Computed values

Within r2SCAN + harmonic transition-state theory, O vacancy in the vicinity of the a-InGaZn$_{4}$O$_{7}$/a-HfO$_{2}$ interface (0.2 Å into the amorphous HfO2 from interface 1, total charge +2, reaction: H in the O vacancy + H on a nearby anion → the vacancy + H2) (remark: one path at one site in one model; only H's modes are counted; no tunnelling; not checked against measurements) is found to have a k$_{f}$,H/k$_{f}$,D at 125 °C of 3.2, a k$_{f}$,H/k$_{f}$,D at 400 °C of 2.2, a H/D KIE for the reverse step at 125 °C of 2.4 and a H/D KIE for the reverse step at 400 °C of 2.2.
an O vacancy near the interface of HfO2/SiO2 on Si0.75Ge0.25(001) strained to Si (0.3 Å into the Si0.75Ge0.25 from interface 1, the upper (001) face of Si0.75Ge0.25 against SiO2, total charge 0, reaction: Si-Si + NH3 → Si-NH2 + H-Si) was studied in r2SCAN + harmonic transition-state theory (remark: one path at one site in one model; only H's modes are counted; no tunnelling; not checked against measurements), where its k$_{f}$,H/k$_{f}$,D at 125 °C equals 5.5, its k$_{f}$,H/k$_{f}$,D at 400 °C equals 2.8, its H/D KIE for the reverse step at 125 °C equals 1.9 and its H/D KIE for the reverse step at 400 °C equals 1.6.
Within r2SCAN + harmonic transition-state theory, O vacancy in the vicinity of the a-InGaZn$_{4}$O$_{7}$/a-Al$_{2}$O$_{3}$ interface (6.4 Å into the amorphous InGaZn4O7 from interface 1, total charge 0, reaction: the O vacancy + H2 → 2 H on its cations) (remark: one path at one site in one model; only H's modes are counted; no tunnelling; not checked against measurements) is found to have a k$_{f}$,H/k$_{f}$,D at 125 °C of 3.6, a k$_{f}$,H/k$_{f}$,D at 400 °C of 2.5, a H/D KIE for the reverse step at 125 °C of 2.2 and a H/D KIE for the reverse step at 400 °C of 1.7.
a near-interface Si dangling bond with one O and two Si back-bonds at SiO$_{2}$-covered Si$_{0.75}$Ge$_{0.25}$(001) strained to Si (0.7 Å into the Si0.75Ge0.25 from interface 2, total charge +1, reaction: Si-H + H in a bond of the channel → bare Si + H2) was studied in r2SCAN + harmonic transition-state theory (remark: one path at one site in one model; the H2 is bound to the site; only H's modes are counted; no tunnelling; the same calculation in HSE06 missed its lab check), where its k$_{f}$,H/k$_{f}$,D at 125 °C equals 3.4, its k$_{f}$,H/k$_{f}$,D at 400 °C equals 2.1, its H/D KIE for the reverse step at 125 °C equals 4.2 and its H/D KIE for the reverse step at 400 °C equals 2.6.
a three-coordinated Si dangling-bond site (all three neighbours O) near the interface of SiO$_{2}$ on a Si(001) substrate, interface model 2 (2.6 Å into the amorphous SiO2 from interface 1, total charge 0, reaction: Si-H + NH3 → Si-NH2 + H2) was studied in r2SCAN + harmonic transition-state theory (remark: one path at one site in one model; only H's modes are counted; no tunnelling; not checked against measurements), where its k$_{f}$,H/k$_{f}$,D at 125 °C equals 4.5, its k$_{f}$,H/k$_{f}$,D at 400 °C equals 2.6, its H/D KIE for the reverse step at 125 °C equals 1.5 and its H/D KIE for the reverse step at 400 °C equals 1.8.
an O dangling bond (backed by one Ge) near the interface of GeO2 on Ge(001) (5.0 Å into the amorphous GeO2 from interface 2, total charge 0, reaction: O-H + H′2 → O-H′ + HH′) was studied in r2SCAN + harmonic transition-state theory (remark: one path at one site in one model; only H's modes are counted; no tunnelling; not checked against measurements), where its k$_{f}$,H/k$_{f}$,D at 125 °C equals 2.7, its k$_{f}$,H/k$_{f}$,D at 400 °C equals 2.4, its H/D KIE for the reverse step at 125 °C equals 2.7 and its H/D KIE for the reverse step at 400 °C equals 2.4.
an O vacancy near the interface of amorphous Al2O3 on amorphous InGaZnO4 (1.6 Å into the amorphous InGaZnO4 from interface 2, total charge +1, reaction: H in the O vacancy → the vacancy + H on a nearby anion) was studied in r2SCAN + harmonic transition-state theory (remark: one path at one site in one model; only H's modes are counted; no tunnelling; not checked against measurements), where its k$_{f}$,H/k$_{f}$,D at 125 °C equals 1.8 and its k$_{f}$,H/k$_{f}$,D at 400 °C equals 1.6.
Within r2SCAN + harmonic transition-state theory, a C dangling bond (backed by three Si) near the interface of SiO2 on the polar faces of 4H-SiC (model 3) (0.8 Å into the 4H-SiC from interface 2, the C face, (000-1), of 4H-SiC against SiO2, total charge 0, reaction: C-H → bare C + H in a nearby bond) (remark: one path at one site in one model; the bonds that change differ from those named; only H's modes are counted; no tunnelling; the same calculation in HSE06 missed its lab check) is found to have a k$_{f}$,H/k$_{f}$,D at 125 °C of 3.6, a k$_{f}$,H/k$_{f}$,D at 400 °C of 2.2, a H/D KIE for the reverse step at 125 °C of 3.2 and a H/D KIE for the reverse step at 400 °C of 2.1.